Computed values

[GGA-PBEsol] rhombohedral Pb₂MgSnTe₄ (R3m), (112̄0) biaxial strain, ε = -1% (remark: without LO-TO splitting): highest optical phonon frequency at Γ = 203 cm^-1
[r²SCAN] orthorhombic Ta₅W (Cmmm) (remark: without LO-TO splitting): highest optical phonon frequency at Γ = 180 cm^-1
[PET-OMat-S (machine-learned potential)] monoclinic InBiS₂ (P2/c) (remark: without LO-TO splitting): highest optical phonon frequency at Γ = 322 cm^-1
[GGA-PBEsol] hexagonal Y₃PdAl₃Ge₂ (P6̄2m) (remark: without LO-TO splitting): highest optical phonon frequency at Γ = 328 cm^-1
[r2SCAN+D3(BJ)] trigonal ReTiMoS₆ (P3m1) (remark: without LO-TO splitting): highest optical phonon frequency at Γ = 460 cm^-1
[r²SCAN] NbAl2C2 (R-3m) (remark: without LO-TO splitting): highest optical phonon frequency at Γ = 614 cm^-1
[r²SCAN] tetragonal GaAl₂N₃ (I4̄m2) (remark: without LO-TO splitting): highest optical phonon frequency at Γ = 790 cm^-1
[PET-OMAD-S (machine-learned potential)] trigonal MgBe₂As₂ (P3̄m1) (remark: without LO-TO splitting): highest optical phonon frequency at Γ = 465 cm^-1